When intermetallic Ta2GaAl in Pmmm (-2.25% biaxial strain in the (001) plane) is calculated with PW91, the density of states N(E) averaged over approximately EF ± 0.2 eV is 0.398 states/eV per atom and the mean carrier speed at the Fermi energy is 5.714 10⁵ m/s.